Simulation summary

formula & symmetry & theory & remark & elastic Debye temperature [K] \\
\hline
CdMg3SeS3 & Pmm2 & PET-MAD-S 1.6 (machine-learned potential) & - & 289.2 \\
rhombohedral K2O6BrCl & R3m & SevenNet-0 (machine-learned potential) & - & 163.8 \\
MoW3O12 & Im-3m & r²SCAN & - & 635.9 \\
Sc4InN5 & I4/m & PBE & - & 732.8 \\
cubic Mn3MgC & Pm-3m & PBEsol & doubtful & 512.0 \\
cubic BaSrHfTiO6 & F-43m & SevenNet-l3i5 (machine-learned potential) & - & 518.7 \\
cubic ThSc3 & Pm-3m & PBEsol & - & 259.1 \\
Ag3Au3In2 & Pmm2 & PET-OMat-S (machine-learned potential) & doubtful: it relaxed to a cell whose proportions differ from the given one's by over 8% & 138.8 \\